Hg3ZrTe2Br6 (C2/c, #15) was studied in r²SCAN+rVV10, where its ρ_calc equals 6.18 g cm⁻³, its energy relative to competing phases equals -17 meV/atom and its atomisation energy per atom equals 2.76 eV/atom.
Within r²SCAN+rVV10, the Rh-Ir-Pt-Cu compound Rh2IrPt4Cu2 (I4/mmm, #139) is found to have a spectral bandwidth of optical hyperbolicity of 0.00 eV, a chroma in the L*a*b* color space of 3, a CIELAB lightness of 89, a color coordinate a* of 0.00, a CIE 1976 colour parameter b* of 3 and a plasma energy (minimum over polarisation directions) of 4.81 eV.
Cs3HgBr5 (cesium mercury bromide) (I4/mcm, #140) was studied in DFT-r2SCAN, where its clamped-ion dielectric permittivity ε(∞) equals 3.07.
zinc metagermanate (Pmma, #51) was studied in DFT-r2SCAN, where its ρ_calc equals 5.22 g cm⁻³, its energy relative to competing phases equals 88 meV/atom and its atomisation energy per atom equals 4.46 eV/atom.
Within DFT-r2SCAN, Pt2SnSb (P-6m2) is found to have an average volume per atom of 20.5 A^3/atom.
Within r²SCAN, of the electrons alone, at long wavelengths, Rb2AuP (rubidium gold phosphide) (Cmcm, #63) is found to have a Δn of 0.649 and a refractive index of 2.438.
Within DFT-r2SCAN, Pb5Sn(CO3)6 (Cm, #8) is found to have an average volume per atom of 13.2 A^3/atom.
Within DFT-r2SCAN, the La-Au-Al compound LaAuAl3 (I4mm, #107) is found to have a ρ_calc of 6.64 g cm⁻³, an energy relative to competing phases of -49 meV/atom, an atomisation energy per atom of 4.35 eV/atom and a density of states at the Fermi level of 0.24 per eV per atom.
Within r²SCAN+rVV10, the Ti-Ta-W compound TiTa6W (R3m, #160) is found to have a net magnetization of 0.00 μB per atom.
Within DFT-HSE06, caesium hexafluorobismuthate (R-3, #148) is found to have a calculated E_gap of 5.40 eV.
TlGaF4 (C2/c) was studied in DFT-HSE06, where its clamped-ion dielectric permittivity ε(∞) equals 2.68, its frequency of the lowest-lying optic mode at the zone centre equals 2 cm-1 and its ω_max(Γ) with LO–TO splitting equals 614 cm-1.
Within DFT-r2SCAN, CaSc2Te2Br4 (C2/m, #12) is found to have an average volume per atom of 32.9 A^3/atom.
Within DFT-r2SCAN, YSnSbO6 (P321, #150) is found to have a conduction-band effective mass of 0.39 m_e.
Ga3AsS3 (Pc, #7) was studied in DFT-r2SCAN, where its minimum energy separation to the next conduction band for states near the CBM equals 0.51 eV, its minimum VB1–VB2 splitting over states near the VBM equals 0.14 eV and its larger of the average electron and hole effective masses equals 1.28 m_e.
La4Y2O6Te3 (I4/mmm) was studied in DFT-r2SCAN, where its net magnetization equals 0.00 μB per atom.
Within DFT-r2SCAN, the Hf-Ti-Zn compound HfTiZn (I4mm, #107) is found to have an enthalpy of formation of -0.18 eV/atom.